{"formula": "InGaZnO4 in a low-density amorphous state at 4.75 g/cm³", "case": "In atom (bonded to 5 O; 3.69 Å from the defect) at interstitial H (charge +1; as a hydroxyl; nearest metals Ga at 2.4 Å, Ga at 2.6 Å, Zn at 2.7 Å, Zn at 2.9 Å and In at 3.2 Å)", "xc": "r2SCAN", "remark": "such values missed their lab check, which had only other elements; a learned potential made the glass; the sign means little, as η is near 1", "indium-115 quadrupolar coupling C_Q [MHz]": -278, "quadrupolar asymmetry parameter ηQ": 0.92}
{"formula": "α-cristobalite SiO2(101) with 4.9 single silanols per nm²", "case": "C atom (bonded to 3 H and Al; one of 2 alike) of intact adsorbed AlMe2(OiPr), coverage 0.61 per nm²", "xc": "r2SCAN ΔSCF on r2SCAN+rVV10 geometries", "remark": "not checked against measurements", "chemical shift of the carbon 1s binding energy relative to carbon bound to 3 H and Al in dimethylaluminium isopropoxide vapour [eV]": -0.96, "initial-state part of the C 1s shift (relative to C bonded to 3 H and Al in gaseous AlMe2(OiPr)) [eV]": -0.22, "final-state (screening) part of the C 1s shift (relative to C bonded to 3 H and Al in gaseous AlMe2(OiPr)) [eV]": -0.74}